According to GGA-PBEsol, YNb2B6 [P6/mmm] has a D(E) averaged from about 0.2 eV below to about 0.2 eV above EF of 0.226 states/eV per atom, a shear modulus (VRH average) of 211.8 GPa, an isotropic Young's modulus in the Voigt–Reuss–Hill (VRH) scheme of 497.5 GPa, a C11 of 555.2 GPa, a C12 of 73.60 GPa and a C13 of 158.7 GPa.
According to HISS, MoN [P63/mmc] (+2.4% biaxial strain in the (10-10) plane) has a D(E) averaged from about 0.2 eV below to about 0.2 eV above EF of 0.264 states/eV per atom, a strain energy of 30.28 meV atom⁻¹ and an average in-plane stress (σxx + σyy)/2 (tensile > 0) of 19.95 GPa.
According to HSE, LaIrAl6 [P4/mmm] has a D(E) averaged from about 0.2 eV below to about 0.2 eV above EF of 0.264 states/eV per atom.
At the r²SCAN level, rhombohedral Sc2SeS [R-3m] shows a D(E) averaged from about 0.2 eV below to about 0.2 eV above EF of 0.491 states/eV per atom, an average Fermi velocity of 4.110 10⁵ m/s, an orientationally averaged unscreened plasma frequency of 3.820 eV, a basal-plane Drude plasma energy ħω_p of 4.332 eV, a ħω_p,c of 2.499 eV and an orientationally averaged ρλ figure of merit of 17.64 10⁻¹⁶ Ω m².
At the HSE06+D3(BJ) level, orthorhombic RuOI2 [Immm] shows a D(E) averaged from about 0.2 eV below to about 0.2 eV above EF of 0.334 states/eV per atom and an average Fermi velocity of 6.711 10⁵ m/s.
At the optB88-vdW level, tetragonal LaRu2SiAs [I4mm] (-0.5% equibiaxial strain in (001)) shows a D(E) averaged from about 0.2 eV below to about 0.2 eV above EF of 0.452 states/eV per atom, a strain energy of 0.855 meV atom⁻¹ and an average in-plane stress (σxx + σyy)/2 (tensile > 0) of -1.400 GPa.
At the GGA-PBEsol level, rhombohedral Ta2Nb3Ge [R-3m] shows a D(E) averaged from about 0.2 eV below to about 0.2 eV above EF of 0.846 states/eV per atom, a shear modulus (VRH average) of 60.69 GPa, an isotropic Young's modulus in the Voigt–Reuss–Hill (VRH) scheme of 164.3 GPa, a C11 of 248.5 GPa, a C12 of 153.0 GPa and a C13 of 138.4 GPa.
According to LDA, NbRh2Al [P4/mmm] has a D(E) averaged from about 0.2 eV below to about 0.2 eV above EF of 0.526 states/eV per atom and an average Fermi velocity of 5.828 10⁵ m/s.
According to optB86b-vdW, monoclinic Si3C [C2/m] (+1.5% equibiaxial strain in (001)) has a D(E) averaged from about 0.2 eV below to about 0.2 eV above EF of 0.268 states/eV per atom.
According to N12, damiaoite (PtIn2) (+3% shear deformation between [110] and [001]) has a D(E) averaged from about 0.2 eV below to about 0.2 eV above EF of 0.382 states/eV per atom, an average Fermi velocity of 11.25 10⁵ m/s, a strain energy of 1.980 meV atom⁻¹ and a tangential stress of 0.932 GPa.
At the TASK level, tetragonal MnSnN2 [I-42d] (lattice parameters set to ZnSnN2 values) shows a D(E) averaged from about 0.2 eV below to about 0.2 eV above EF of 0.021 states/eV per atom, a spin polarisation near the Fermi level of 99.39 % and a maximum site-projected spin moment of 4.444 μB.
At the SCAN level, monoclinic WMoSiGe3 [Cm] (uniaxial strain ε = +1% along [100]) shows a D(E) averaged from about 0.2 eV below to about 0.2 eV above EF of 0.148 states/eV per atom.
According to GGA-PBEsol, cubic TiFeNiAl [F-43m] has a D(E) averaged from about 0.2 eV below to about 0.2 eV above EF of 0.815 states/eV per atom, an average Fermi velocity of 2.716 10⁵ m/s, a spin polarisation near the Fermi level of 0.70 % and a maximum site-projected spin moment of 0.180 μB.
At the TM level, rhombohedral In2B2P3Sb [R3m] shows a D(E) averaged from about 0.2 eV below to about 0.2 eV above EF of 0.036 states/eV per atom.
At the SCAN+rVV10 level, hexagonal Sc3CoAl3Ge2 [P-62m] (+0.5% equibiaxial strain in (10-10)) shows a D(E) averaged from about 0.2 eV below to about 0.2 eV above EF of 0.285 states/eV per atom, a strain energy of 0.419 meV atom⁻¹ and an average in-plane stress (σxx + σyy)/2 (tensile > 0) of 1.208 GPa.
At the TASK level, tetragonal Mg3Ga [I4/mmm] shows a D(E) averaged from about 0.2 eV below to about 0.2 eV above EF of 0.329 states/eV per atom and an average Fermi velocity of 10.13 10⁵ m/s.
According to r²SCAN, Mg4RhNi [I422] (remark: doubtful) has a D(E) averaged from about 0.2 eV below to about 0.2 eV above EF of 0.440 states/eV per atom.
At the N12 level, tetragonal Mo3Sn [P4/mmm] shows a D(E) averaged from about 0.2 eV below to about 0.2 eV above EF of 1.118 states/eV per atom and an average Fermi velocity of 3.565 10⁵ m/s.
At the LDA level, orthorhombic BaCu [Cmcm] (lattice parameters set to BaZn values) shows a D(E) averaged from about 0.2 eV below to about 0.2 eV above EF of 0.899 states/eV per atom and an average Fermi velocity of 3.875 10⁵ m/s.
According to r²SCAN, tetragonal Hf2ZrAl [P4/mmm] has a D(E) averaged from about 0.2 eV below to about 0.2 eV above EF of 0.770 states/eV per atom, an average Fermi velocity of 2.816 10⁵ m/s, an orientationally averaged unscreened plasma frequency of 3.682 eV, a basal-plane Drude plasma energy ħω_p of 3.593 eV, a ħω_p,c of 3.855 eV and an orientationally averaged ρλ figure of merit of 14.11 10⁻¹⁶ Ω m².
According to optB86b-vdW, tetragonal MgZrGa6 [P4/mmm] has a D(E) averaged from about 0.2 eV below to about 0.2 eV above EF of 0.361 states/eV per atom.
At the GGA-PBEsol level, Ir2CuZn [P4mm] (+1.5% uniaxial strain along [100]) shows a D(E) averaged from about 0.2 eV below to about 0.2 eV above EF of 0.772 states/eV per atom, an average Fermi velocity of 3.483 10⁵ m/s, a strain energy of 2.488 meV atom⁻¹ and an applied uniaxial stress (σ > 0 for tension) of 3.676 GPa.
According to AM05, rhombohedral Co2NiGe2 [R3m] (uniaxial strain ε = +1.6% along [11-20]) has a D(E) averaged from about 0.2 eV below to about 0.2 eV above EF of 0.518 states/eV per atom.
According to r²SCAN, tetragonal ScHfZn4 [P4/mmm] has a D(E) averaged from about 0.2 eV below to about 0.2 eV above EF of 0.611 states/eV per atom, an orientationally averaged unscreened plasma frequency of 5.506 eV, a basal-plane Drude plasma energy ħω_p of 5.680 eV, an orientationally averaged ρλ figure of merit of 10.24 10⁻¹⁶ Ω m² and a ρλ figure of merit for basal-plane transport of 9.624 10⁻¹⁶ Ω m².